With MVS, we obtain for RuMn2Al3 [P4/mmm] a magnetic moment per atom of 1.04 μB/atom.
Calculations on Cr2Ru3Ga [P4/mmm] with BEEF-vdW yield a magnetic moment per atom of 0.53 μB/atom.
With DFT (r2SCAN), we obtain for ordered MoCoSi0.25Ge0.75 [P-43m] a magnetic moment per atom of 0.33 μB/atom.
Calculations on FeCo2Pt [P4/mmm] with r2SCAN-L yield a magnetic moment per atom of 1.65 μB/atom.